DFT results

ε-indium(II) selenide (P-6m2, hexagonal), two-dimensional structure, 1 layer | SevenNet-l3i5 (machine-learned potential) (remark: doubtful: it includes the strain energy of another functional's geometry) | ΔH_f -0.53 eV per atom
TaSe2 (tantalum(IV) selenide), two-dimensional structure | revPBE | work function Φ 5.28 eV
MoO3-II (P21/m), neutral Mo vacancy, 32-atom cell, O-rich | r2SCAN (remark: doubtful: it includes the strain energy of another functional's geometry) | E_form 3.19 eV
Zr2GaSb (Amm2, orthorhombic) | PET-OMAD-S (machine-learned potential) | lowest zone-center optical phonon frequency (negative if imaginary) 66.81 cm⁻¹
HfZr5N6 (C2/m, monoclinic), C_N (next to 6 Zr), 16.7% C | PBEsol | mean density of states in a window of roughly ±0.4 eV centred on E_F 0.294 states/eV per atom
B4N3P (Cm) | PBEsol | bulk modulus 170 GPa
(11-20) InBPSb surface (P3m1, trigonal), 7.8 Å film | WC | conduction band minimum below the vacuum level 3.85 eV
In2SeS (R3m, rhombohedral) | HSE06@PBE | calculated largest spacing between adjacent energy levels near the Fermi level 1.109 eV | calculated energy separation between the highest filled and lowest empty states 1.109 eV
TaGe2 (tantalum digermanide) (Fddd, orthorhombic), (001) surface plane, 4.4 Å film | PET-MAD-S 1.6 (machine-learned potential) | surface formation energy 1.64 J m-2
NiSi, (001) film, about 11 Å thick | PBEsol | work function Φ 4.47 eV
MgLi2In (I4/mmm) | PBE | mean density of states in a window of roughly ±0.4 eV centred on E_F 0.313 states/eV per atom
(11-20) In5PAs4 surface (R3m, rhombohedral), 8.6 Å film | PBE | conduction band minimum below the vacuum level 3.89 eV
(0001) D019 WCo3 surface (P6_3/mmc, hexagonal), 8.2 Å film | PBE | mean NN distance 2.452 Å | film thickness measured between the outermost atomic centers 6.121 Å | smallest interatomic separation 2.445 Å
ZrTa3C4 (P21/m), neutral C vacancy (next to 5 Ta and 1 Zr), 32-atom cell | PBE | average outward displacement of the defect's nearest neighbors 0.066 Å | max. displacement of host atoms 0.086 Å
(010) Co2AgCu surface (Cm, monoclinic), 7.7 Å film | PBEsol | work function Φ 4.40 eV
CdHgS2 (P3m1, trigonal), Br_S (next to 3 Cd and 1 Hg), 25% Br | PBEsol | cell parameter a 4.299 Å | lattice parameter c 6.984 Å | mean dopant-site bond length (CN = 4) 2.916 Å | atomic volume change ΔΩ/Ω_0 11.15 %